Simulation summary

Task: estimate the r2SCAN+U result for MnZnO$_3$ [Pnma].
Answer: EFG V$_{zz}$ (Zn) -7.00 ×10²¹ V/m², asymmetry parameter η of the Zn EFG tensor 0.30, magnitude of e²qQ/h at the Zn site 20.7 MHz, highest ν$_{NQR}$(Zn) 6.09 MHz, EFG V$_{zz}$ (Mn) 2.54 ×10²¹ V/m² and asymmetry parameter η of the Mn EFG tensor 0.94

Q: What does r2SCAN meta-GGA give for InBa$_2$O$_3$Br [P4/nmm]?
A: The EFG V$_{zz}$ (In) is 3.61 ×10²¹ V/m², the asymmetry parameter η of the In EFG tensor is 0.00, the magnitude of e²qQ/h at the In site is 67.4 MHz, the highest ν$_{NQR}$(In) is 11.2 MHz, the EFG V$_{zz}$ (Br) is 4.22 ×10²¹ V/m² and the asymmetry parameter η of the Br EFG tensor is 0.00.

Task: estimate the r2SCAN+rVV10 result for LaYPTe [R3m].
Answer: EFG V$_{zz}$ (P) 0.12 ×10²¹ V/m², asymmetry parameter η of the P EFG tensor 0.00, EFG V$_{zz}$ (Te) 3.55 ×10²¹ V/m² and asymmetry parameter η of the Te EFG tensor 0.00

Task: estimate the r2SCAN meta-GGA result for Sr2RhCu3Sb4 [P-4m2].
Answer: EFG V$_{zz}$ (Sr) -1.01 ×10²¹ V/m², asymmetry parameter η of the Sr EFG tensor 0.38, magnitude of e²qQ/h at the Sr site 7.46 MHz, highest ν$_{NQR}$(Sr) 1.23 MHz, EFG V$_{zz}$ (Rh) 1.24 ×10²¹ V/m² and asymmetry parameter η of the Rh EFG tensor 0.00